Computed values

At the MACE-MPA-0 (machine-learned potential) level, Al4Ga3Sr2Si (P-4m2, no. 115) shows a lowest optical phonon at the zone centre (negative if imaginary) of 46.67 cm⁻¹. According to DFT-PBEsol, Pb2ZnBeAs4 (I-42m, no. 121) (remark: metallic, and in good metals electrons carry most of the heat; the lattice part leaves out scattering by electrons, so may be too high) has a lowest optical phonon at the zone centre (negative if imaginary) of 52.67 cm⁻¹, a mean lattice thermal conductivity at 300 K of 11.02 W/(m K), a lattice thermal conductivity across the c axis at 300 K of 11.89 W/(m K), a lattice thermal conductivity along the c axis at 300 K of 9.272 W/(m K) and a mean lattice thermal conductivity at 300 K with a single isotope of each element of 11.13 W/(m K). At the PET-OMat-S (machine-learned potential) level, D019 Ir3Mo (+0.75% biaxial strain in the (0001) plane) shows a lowest optical phonon at the zone centre (negative if imaginary) of 82.78 cm⁻¹. At the DFT-r2SCAN level, RhMoV2 (Fm-3m, no. 225) shows a lowest optical phonon at the zone centre (negative if imaginary) of 163.2 cm⁻¹, an electron-phonon coupling constant λ of 1.149 and an electrons' mean free path at 300 K of 1.701 nm. At the DFT-HSE06 level, Cu2CaSiSe4 (I-42m, no. 121) (on the lattice of CaCu2SiS4) shows a lowest optical phonon at the zone centre (negative if imaginary) of -48.71 cm⁻¹. According to DFT-HSE06, AgCoTi4 (P4/mmm, no. 123) (remark: doubtful: the run may have ended in a false, metastable or unconverged electronic or spin state) has a lowest optical phonon at the zone centre (negative if imaginary) of 16.61 cm⁻¹. At the DFT-PBEsol level, MnTi3 (Immm, no. 71) (at 1.5 GPa) shows a lowest optical phonon at the zone centre (negative if imaginary) of 96.75 cm⁻¹. According to CHGNet 0.3.0 (machine-learned potential), A15 SnMo3 (Pm-3n, no. 223) (-3% biaxial strain in the (001) plane, other dimensions held) has a lowest optical phonon at the zone centre (negative if imaginary) of 93.02 cm⁻¹. At the DFT (LDA) level, rhombohedral Bi2Se3 (R-3m, no. 166) (-4.5% uniaxial strain along [0001], other dimensions held) shows a lowest optical phonon at the zone centre (negative if imaginary) of 52.35 cm⁻¹. At the rVV10 level, 2H-WSe2 (P63/mmc) (+4.5% shear strain between [1-100] and [11-20]) shows a lowest optical phonon at the zone centre (negative if imaginary) of 20.14 cm⁻¹. At the DFT-PBEsol level, ordered CsAcSe0.5S1.5 (Pm, no. 6) (-0.8% uniaxial strain along [100]) shows a lowest optical phonon at the zone centre (negative if imaginary) of 40.87 cm⁻¹, a mean electronic relative permittivity of 4.768 and a long-wavelength refractive index (mean over directions) of 2.183. According to DFT-PBEsol, ZnTi (P4/nmm, no. 129) (on the lattice of TiAg) has a lowest optical phonon at the zone centre (negative if imaginary) of 94.48 cm⁻¹.